- amorphous In-Zn mixed oxide with a molar In-to-Zn ratio of 1:2, O atom (neighbours Zn at 1.99 Å (which has 4 O), Zn at 2.01 Å (4 O), Zn at 2.05 Å (4 O), In at 2.17 Å (5 O); 2.59 Å from the defect) at an O vacancy (charge +2; the missing O was bonded to 1 In and 3 Zn; nearest metals Zn at 1.9 Å, Zn at 2.3 Å, In at 2.3 Å, Zn at 2.6 Å and Zn at 2.9 Å), 1 eV line broadening, absolute energy scale set by the measured peak of ZnO: r2SCAN with a full core hole (remark: such values missed their lab check; a learned potential made the glass) photon energy at which the O K-edge absorption cross section first reaches 0.25 Mb 532.06 eV, intensity-weighted mean energy of the O K-edge absorption (528–548 eV) 538.17 eV, photon energy of the 1st of 2 absorption maxima at the oxygen K edge 535.1 eV, energy of the 2nd of 2 peaks in the O K-edge XANES 545.4 eV
- ordered GeSe0.25S0.75 (No. 2), platinum-for-germanium substitution (Pt(Ge)), ordered alloy phase, 2i site with 2 S and 1 Se in the first coordination shell, ⟨d⟩ = 2.48 Å, atoms exchanged with pure-element reservoirs: rev-vdW-DF2 with HSE06 band edges (remark: not checked against measurements) formation energy with the Fermi level at midgap 0.90 eV, most stable charge state with the Fermi level at midgap -2 e
- hydroxylated α-cristobalite SiO2(101) (single silanols, 4.9 OH/nm²), band of the torsion of OH bonded to Hf (one mode per cell) at the reacting site after the step Hf-O-H* + TiCl4 → Hf-O-TiCl3* + HCl (earlier: HfCl4 binds at O-H and loses Cl as HCl, then H2O replaces the grafted group's Cl with OH, releasing HCl (three times)), in-plane cell area of 1.6 nm²: DFT-PBEsol (remark: not checked against measurements; the product may have lower forms; less sure, as it couples to atoms that were held; rough, from few k-points) in-plane infrared intensity I_x + I_y per cell 20 km/mol
- ordered Hf0.5Zr0.5O2 (No. 7), hydrogen–yttrium defect pair (H(i)–Y(Hf)), alloy with ordered site occupancies, energetically preferred defect structure taken separately for each charge: hybrid DFT (HSE06) (remark: not checked against measurements) relaxation volume in charge state -2 with the Fermi level at the valence band maximum 9.4 Å³, Ω_rel for q = -2 with E_F at the conduction-band minimum 5.9 Å³, change in formation energy per unit tensile biaxial strain in the (001) plane for charge state -2 with the Fermi level at the valence band maximum -89 meV/%, ∂E_form/∂ε for [100] uniaxial loading with free lateral relaxation, tensile strain positive, charge -2, Fermi energy at the VBM 24 meV/%
- Al(N(CH3)2)3(g) + NH2(g) → Al(CH3NCH2)(N(CH3)2)2(g) + NH3(g): r2SCAN-D4//ωB97X-D3(BJ) enthalpy of reaction at 298 K -69.5 kJ/mol
- monoclinic HfO2 (P21/c), Pd on Hf's site, charge +2, spin 1, about C1 symmetry, nucleus: O with 3 Hf at 2.16 to 2.22 Å, 2.61 Å from the atom with the most spin: hybrid DFT (HSE06) spin-up minus spin-down p occupation in the atom's PAW sphere 0.648 electrons
- amorphous 3:1:1 indium-gallium-zinc oxide, O atom (bonded to 3 In and 1 Ga; 3.08 Å from the defect) at an O vacancy (charge 0; the missing O was bonded to 3 In and 1 Zn; nearest metals In at 2.0 Å, In at 2.1 Å, Zn at 2.5 Å, In at 2.7 Å and Zn at 2.9 Å): DFT (r2SCAN) (remark: such values missed their lab check; a learned potential made the glass; it may ionize in a larger cell) ¹⁷O NMR quadrupolar coupling parameter C_Q -1.28 MHz, electric-field-gradient (EFG) asymmetry η 0.62
- B on Si's site near the interface of SiO2 on Si(001) (model 3), 7.7 Å from interface 1 on the Si side: hybrid DFT (HSE06) (remark: one site in one model; shallow levels aren't counted) q for all E_F within the Si band gap -1 e
- BAs (No. 216), Li_i at the 90° B-core Shockley partial, Burgers vector 1/6⟨112⟩, line along ⟨110⟩, glide plane (111), core structure: glide set, with the double-period reconstruction, one defect per 13.5 Å of line: DFT (r2SCAN) (remark: this method missed its lab check in Si; the clean dislocation would itself be charged; includes the potential of a charged line, which depends on the cell) binding energy to the dislocation in charge state +1 (positive = attractive) 1.02 eV
- addition reaction MoOCl4 + H2S → Mo(OH)(SH)Cl4 in the gas phase: transition-state theory with Eckart tunneling on ωB97M-V//ωB97X-D3(BJ) (remark: not checked against measurements; may be far slower at low pressure) decadic logarithm of the fraction of reactive collisions in the infinite-pressure limit at 100 °C -23.9, decadic logarithm of the fraction of reactive collisions in the infinite-pressure limit at 200 °C -19.8, decadic logarithm of the fraction of reactive collisions in the infinite-pressure limit at 300 °C -17.1, decadic logarithm of the fraction of reactive collisions in the infinite-pressure limit at 400 °C -15.1
- Ti₁ on bare wurtzite ZnO(10-10): DFT-PBEsol (remark: the same calculation in r2SCAN+rVV10 missed its lab check on metal adatoms; a lower site may have been missed; the adatom is metastable, as it's lower once it enters or rearranges the surface) adatom adsorption energy, E_ads = E(slab+atom) − E(slab) − E(atom) -5.019 eV
- *SiH4 → *SiH3 + *H on Mo(321) predosed with fluorine to 10.8 atoms nm⁻², in-plane cell area 1.11 nm²: rev-vdW-DF2 (remark: this method missed its lab check on clean surfaces' barriers; the layer rearranges into a higher form than its reference, and a lower one may exist; an adsorbed state may be short-lived; it may split as it lands; the saddle has no imaginary mode on a rigid slab) intrinsic activation energy of the surface step, from the adsorbed reactant 0.14 eV
- TiF4 on Si-terminated C54 TiSi2(111) with a preadsorbed chlorine density of 10.3 × 10¹⁴ atoms/cm², in-plane cell area 1.36 nm²: optB88-vdW//rev-vdW-DF2 (remark: the same calculation in rev-vdW-DF2 missed its lab check on clean surfaces; the surface itself rearranges; the layer rearranges into a lower form than its reference; may include a further rebuilding of the surface) energy of adsorption (negative = exothermic) -0.45 eV, coverage-induced change in adsorption energy from the clean surface (positive if weaker) -0.15 eV
- amorphous In-Zn mixed oxide with a molar In-to-Zn ratio of 2:1, In atom (bonded to 5 O at 2.05 to 2.28 Å), pristine structure from quench run 5: LAK on r2SCAN geometries (remark: such values missed their lab check, which had only other elements; a learned potential made the glass) ¹¹⁵In quadrupolar coupling constant C_Q -250 MHz
- O vacancy near the o-Hf0.5Zr0.5O2(100)/a-Al2O3 interface, at a depth of 3.9 Å in amorphous Al2O3 from interface 2, 3-fold coordinated by Al: HISS (remark: one site in one model; a metastable level in HSE06; a nearby site is lower; a lower state of another sort isn't counted; includes a wider rearrangement of the stack; not converged with the cell's size; a lower structure may be missing; the same calculation in HSE06 missed its lab check) position of the +2/+1 level above the valence-band top of orthorhombic Hf0.5Zr0.5O2 5.93 eV
- gas-phase oxidative addition of N2H4 to Ru(CH2CHCH2)2 to form Ru(CH2CHCH2)2(NH2)2: PW6B95-D3(BJ)//ωB97X-D3(BJ) (remark: the same calculation in ωB97M-V missed its lab check on transition metals' reaction enthalpies) enthalpy of reaction at 298 K -167.9 kJ/mol
- reaction Hf(NH2)Cp2Cl2* → Hf(NH2)Cp2Cl* + Cl* on Hf/N-terminated HfN(100): rev-vdW-DF2 d_TS(Hf-Cl), breaking bond 3.67 angstrom, ν_imag of the transition state (magnitude, slab frozen) 52 cm-1, net Bader charge on the adsorbate in the activated complex -2.02 e, zero-point energy contribution to the forward activation barrier -0.02 eV
- amorphous 1:4:1 indium-gallium-zinc oxide, Ga atom (bonded to 5 O; 3.03 Å from the defect) at an O vacancy holding two H (charge +2; as one H on metal and a hydroxyl; the missing O was bonded to 2 Ga and 1 Zn; nearest metals Ga at 1.8 Å, Ga at 1.9 Å, Zn at 2.6 Å, Ga at 2.9 Å and Ga at 3.7 Å): DFT (r2SCAN) (remark: not checked against measurements; a learned potential made the glass; without the cell's charged background, about 0.2 eV higher per unit of positive charge; with the core hole its sign may differ) initial-state contribution to the Ga 1s binding energy shift from the average over Ga atoms in the defect-free film 0.81 eV, Ga 1s binding energy shift in the initial-state approximation, relative to the same atom without the defect 0.47 eV
- InGaZnO4 (R3m) with La on 11.1% of the Ga sites (1.4×10²¹ cm⁻³), crystal with Ga and Zn in separate layers, periodic array of neutral dopants, at the undoped r2SCAN lattice, no spin-orbit coupling: DFT (r2SCAN) (remark: not checked against measurements) folding-corrected conduction band slope dE/dk relative to the undoped band's, at the energy one electron per dopant would fill up to 0.99, spectral weight retained by the unfolded CB at the energy that one electron per dopant would fill it to 90 %, La character of the conduction band at the Fermi level corresponding to one electron per dopant 1.7 %, projected weight of the undoped conduction band on the atom to be replaced, at the level one electron per dopant would reach 1.8 %
- transfer of one chlorine atom from SiH3Cl* to the surface, leaving SiH3*, on NiSi(111) (Ni/Si-terminated, 2.6 preadsorbed PF3/nm²), in-plane cell area 1.16 nm²: harmonic transition-state theory on RPBE//rev-vdW-DF2 (remark: an adsorbed state may be short-lived; the reactant is unbound in this method, so this means little) log10 of the forward rate constant in s⁻¹ at 200 °C 3.8, log10 of the forward rate constant in s⁻¹ at 300 °C 5.2, log10 of the forward rate constant in s⁻¹ at 400 °C 6.2
- gaseous SiH2(nBu), name: butyldihydridosilicon: G0W0@ωB97X-D3(BJ)//ωB97X-D3(BJ) (remark: not checked against measurements) BE of occupied level 1 (levels counted from the highest, degeneracies grouped) 8.1 eV, BE of occupied level 2 (levels counted from the highest, degeneracies grouped) 11.1 eV, BE of occupied level 3 (levels counted from the highest, degeneracies grouped) 11.8 eV, BE of occupied level 4 (levels counted from the highest, degeneracies grouped) 12.0 eV, BE of occupied level 5 (levels counted from the highest, degeneracies grouped) 12.4 eV, BE of occupied level 6 (levels counted from the highest, degeneracies grouped) 12.5 eV
- free monolayer of h-BN, one impact of a neutral 35 eV Ar atom, incident along the normal, aimed at a point 0.1 Å from the middle of the widest gap between the top atoms, on a line that passes 1.35 Å from N at the top and 1.38 Å from B at the top, slab at 0 K: r2SCAN molecular dynamics (remark: one trajectory, not a mean) E_kin of the remaining atoms at the final time step (194 fs) 13.11 eV, potential energy change at the end of the simulation (194 fs) 17.54 eV, time-integrated power lost through damping to the surrounding solid at the end of the 194 fs trajectory 2.40 eV
- the product complex of the gas-phase ligand exchange Ir(hfac)(CO)2 + SiH2Cl2 → IrCl(CO)2 + SiH2ClOC(CF3)(CHC(CF3)(O)), singlet; hfac: hexafluoroacetylacetonate: ωB97M-V//ωB97X-D3(BJ) (remark: not checked against measurements) enthalpy change from the free reactants at 298 K 8.2 kJ/mol
- amorphous 2:1:2 indium-gallium-zinc oxide, O atom (of a hydroxyl; neighbours Zn at 2.03 Å (which has 4 O), In at 2.15 Å (6 O), In at 2.29 Å (6 O); H at 1.011 Å; 1.01 Å from the defect) at interstitial H (charge +1; as a hydroxyl; nearest metals In at 2.6 Å, Zn at 2.7 Å, In at 2.7 Å, Ga at 2.7 Å and In at 3.0 Å): LAK ΔSCF on r2SCAN geometries (remark: a learned potential made the glass; without the cell's charged background, about 0.2 eV higher per unit of positive charge) O 1s chemical shift in binding energy, referenced to the average of all O sites in the defect-free film 1.36 eV